First-principles data

We ran r2SCAN+rVV10 on Y$_{3}$Mg$_{2}$Zn$_{9}$ (space group Immm) and found that its E$_{f}$ is -0.35 eV/atom.
We ran r2SCAN meta-GGA on Sc$_{2}$SnSb (space group Cmcm) and found that its E$_{f}$ is -0.89 eV/atom.
When NbNiSi (space group Pnma) is calculated with r2SCAN meta-GGA, the E$_{f}$ is -0.76 eV/atom.
We ran r2SCAN+rVV10 on BiPtTe (space group Pmn2$_{1}$) and found that its E$_{f}$ is -0.35 eV/atom.
When MnPd$_{2}$As (space group Fm-3m) is calculated with r2SCAN meta-GGA, the E$_{f}$ is -0.35 eV/atom.
We ran r2SCAN meta-GGA on orthorhombic CuMgO2 (space group Cmme) and found that its E$_{f}$ is -1.83 eV/atom.
We ran r2SCAN meta-GGA on ordered Sc$_{1.5}$Al$_{0.5}$N (space group P6$_{3}$/mmc) and found that its E$_{f}$ is -1.57 eV/atom.
We ran r2SCAN meta-GGA on Ga$_{6}$S$_{7}$ (space group P2$_{1}$/m) and found that its E$_{f}$ is -0.61 eV/atom.